Computed values

crystal, symmetry, system, functional, result
AlAg4Y, "F-43m, cubic", -, DFT-PBEsol, E_form -0.19 eV/atom
LiInO2, I-42d, -, BLYP, directionally averaged hole effective mass (harmonic mean) 0.903 m_0
Sc6BCSn2, "Fm-3m, cubic", -, DFT-r2SCAN, calculated VBM–CBM gap 0.00 eV
Pt2ZrS2Te4, "P3m1, trigonal", at 0.5 gigapascals, r2SCAN+rVV10, volumetric strain -1.503 %